r2SCAN meta-GGA run on InAlPAs (space group P3m1), +1.5% shear strain between [1-100] and [0001] (remark: without LO-TO splitting) finished: ω_max(Γ) = 431 cm^-1